First-principles data

Formula, Symmetry, Case, Functional, Remark, Result
"InGaZnO₄ (amorphous, quench rate = 270 K/ps)", -, "O atom (bonded to 2 Ga and 1 Zn at 1.84 to 1.99 Å), non-defective cell, melt-quench realization 8", LAK on r2SCAN geometries, such values missed their lab check; a learned potential made the glass, quadrupole coupling C_Q of ¹⁷O 4.04 MHz
Pt2Si, I4/mmm, Si vacancy, PBEsol + dilute-defect thermodynamics with r2SCAN vibrations, the same calculation in r2SCAN missed its lab check on diffusion in compounds, log10 of the equilibrium concentration per lattice site at 400 °C (stoichiometric crystal) -10.3; log10 of the equilibrium concentration per lattice site at 400 °C (0.2 at.% excess Pt) -2.5; log10 of the equilibrium concentration per lattice site at 400 °C (0.2 at.% excess Si) -21.7
formation of the TiF₃⁺/NH₂⁻ ion pair in electron collisions with free TiF₃(NH₂) molecules, -, -, PBE0-D3(BJ)//ωB97X-D3(BJ), not checked against measurements, thermochemical threshold energy at 0 K 12.28 eV
"NH_ads → H_ads + N_ads on NiSi₂(111), Si-terminated", -, -, optB88-vdW//rev-vdW-DF2, the same calculation in rev-vdW-DF2 missed its lab check, activation barrier from the adsorbed reactant 1.23 eV